- Y₂PdCuAl₄ intermetallic in Amm2, No. 38, (010)-oriented surface, 8.5 Å thin film: DFT-r2SCAN surface energy σ 1.58 J m-2
- WRu2Zn in Fm-3m, (110) surface, 8.6 Å film: PET-OMat-S (machine-learned potential) surface energy σ 2.45 J m-2
- FeCo3Ga2 in P4/mmm, (110) surface, 8.0 Å film: DFT-HSE06 (remark: doubtful: it includes the strain energy of another functional's geometry) surface energy σ 1.41 J m-2
- Mn₂Pd₃ intermetallic in I4/mmm, No. 139, (101)-oriented surface, 9.0 Å thin film: TM (remark: not the ground state; doubtful: it includes the strain energy of another functional's geometry) surface energy σ 2.11 J m-2
- ordered Ga₀.₅Al₀.₅N in Cm, No. 8, (010)-oriented surface, 6.3 Å thin film: rev-vdW-DF2 (remark: doubtful: it includes the strain energy of another functional's geometry) surface energy σ 2.22 J m-2
- SnGeTe₃ in Ima2, No. 46, (010)-oriented surface, 12.6 Å thin film: DFT-r2SCAN (remark: doubtful: it includes the strain energy of another functional's geometry) surface energy σ 0.12 J m-2
- TiTa₂W₂Mo₄ intermetallic in C2/m, No. 12, (100)-oriented surface, 12.8 Å thin film: DFT-r2SCAN surface energy σ 3.31 J m-2
- β-polonium, (10-10)-oriented surface, 12.4 Å thin film: DFT-PBEsol surface energy σ 0.30 J m-2
- Sc₃Ni₂Ga intermetallic in P4/mmm, No. 123, (110)-oriented surface, 11.2 Å thin film: r2SCAN+rVV10 surface energy σ 1.59 J m-2
- strontium magnesium zinc germanide (SrMgZnGe₂) in I-4m2, No. 119, (100)-oriented surface, 8.8 Å thin film: DFT-r2SCAN surface energy σ 0.89 J m-2
- Mg₂YPd₄Al intermetallic in R-3m, No. 166, (11-20)-oriented surface, 9.0 Å thin film: PET-OMat-S (machine-learned potential) surface energy σ 0.97 J m-2
- FePdNi₄ intermetallic in C2/m, No. 12, (100)-oriented surface, 3.8 Å thin film: DFT-HSE06 (remark: doubtful: it includes the strain energy of another functional's geometry) surface energy σ 1.81 J m-2